ordered Mg0.5Zn0.5O (space group Cmmm, no. 65), (010) facet, film 7.9 angstroms in thickness by PBE -> nearest-neighbor distance averaged over all atoms 1.914 Å, separation of the film's two opposite outermost atomic planes 6.977 Å, minimum nearest-neighbour distance 1.906 Å